Calculated properties

We ran DFT-PBEsol on monoclinic Mg2TeO5 (No. 15) and found that its ΔE_f is -1.98 eV per atom.

We ran DFT-HSE06 on the (10-10) surface of In2Ga4As3Sb3 (P31m) (6.4 Å film) and found that its E_vac − E_VBM is 5.36 eV.

When a neutral vacancy on the Mg sublattice (site 2 of 3) in tetragonal Mg5Pd (No. 123) (24 atoms per supercell) is calculated with vdW-DF-cx, the density of states within about 0.4 eV of the Fermi energy is 0.372 states/eV per atom.

We ran DFT-HSE06 on the (010) surface of RbHS (P21/m) (15.1 Å film) and found that its specific surface energy is 0.18 J/m2.

We ran HLE17 on the monoclinic AgGaOS (001) surface (No. 14) (t_film = 14.6 Å) and found that its electron affinity is 5.64 eV.

When the monoclinic Mg2TaN3 (110) surface (No. 15) (t_film = 9.9 Å) is calculated with vdW-DF-C09, the calculated min. direct gap is 2.068 eV.

When Zn substituting for Co in Co2Al3 (I4/mmm) (1 in 10) is calculated with DFT-HSE06 (remark: doubtful), the substitutional energy is 1.15 eV.

When the trigonal Ta2C (10-10) surface (No. 162) (t_film = 17.1 Å) is calculated with DFT (LDA), the vacuum work function is 3.37 eV.

We ran evGW@r2SCAN on neutral antisite As on the Al sublattice in monoclinic In3AlAs3Sb (No. 6) (32 atoms per supercell) and found that its calculated largest gap near E_F is 0.718 eV and its calculated E_gap (HOMO-LUMO) is 0.718 eV.

When the (001) surface of LaRuIn4 (Pmma) (7.4 Å film) is calculated with DFT-r2SCAN, the vacuum work function is 3.46 eV.

We ran vdW-DF2 on Y incorporated on the In sublattice in corundum-type In2S3 (1-in-12 replacement) (remark: doubtful: it includes the strain energy of another functional's geometry) and found that its substitutional energy is -4.30 eV.

We ran DFT-HSE06 on chalcopyrite ZnGeSb2 (I-42d) and found that its ΔE_f is -0.07 eV per atom.

We ran DFT-HSE06 on Bi incorporated on the Se sublattice (site 1 of 4) in trigonal Zn3Se2Te (No. 156) (1-in-16 replacement) (remark: doubtful: a missing or small moment may come from starting with too little spin, or none) and found that its calculated largest gap near E_F is 1.254 eV, its cell spin magnetic moment is 0.000 Bohr magnetons and its maximum local spin moment is 0.000 Bohr magnetons.

We ran r2SCAN+D3(BJ) on a neutral vacancy on the Hf sublattice (5-fold site) in monoclinic HfSnS3Te (No. 8) (24 atoms per supercell) and found that its average displacement of first-nearest-neighbor atoms away from the defect site is -0.047 Å and its maximum host-atom displacement is 1.699 Å.

We ran PET-MAD-S 1.6 (machine-learned potential) on neutral antisite Au on the Ag sublattice in tetragonal Mg2Au4AgZn (No. 123) (relative to the pure elements, supercell of 32 atoms) and found that its E_f is -0.10 eV.

When a neutral vacancy on the O sublattice in cubic NaRa2O6At (No. 225) (30 atoms per supercell) is calculated with DFT-r2SCAN, the maximum host-atom displacement is 0.143 Å.

When a thin (100)-oriented layer of Pt4Ni5 (~8 Å thick ({110} of the parent cubic lattice), outermost Ni replaced by Co) is calculated with DFT-PBEsol, the vacuum work function is 4.80 eV.

We ran DFT-r2SCAN on vanadium incorporated on the Ti sublattice (site 1 of 2) in monoclinic La2Ti2SiO9 (No. 12) (1-in-4 replacement) (remark: doubtful) and found that its cell spin magnetic moment is 1 Bohr magnetons.

We ran DFT-HSE06 on CaY2O4 (Fd-3m) and found that its volume is 15.7 Å3/atom.

We ran DFT-HSE06 on tetragonal FrLiHgSe2 (No. 119) and found that its calculated energy band gap is 1.67 eV.

When a 2D sheet of trigonal GeSeTe (No. 156) (2 layers thick) is calculated with rev-vdW-DF2, the density of states within about 0.2 eV of the Fermi energy is 0.749 states/eV per atom.

We ran SevenNet-0 (machine-learned potential) on monoclinic AgInSn3 (No. 12) and found that its ΔE_f is -0.01 eV per atom.

When neutral antisite Y on the Zn sublattice in orthorhombic LaYRu2Zn (No. 44) (30 atoms per supercell) is calculated with HISS, the density of states within about 0.4 eV of the Fermi energy is 0.406 states/eV per atom.

We ran DFT-r2SCAN on a thin (110)-oriented layer of Y4AgAl3 (~10 Å thick) and found that its vacuum work function is 3.26 eV.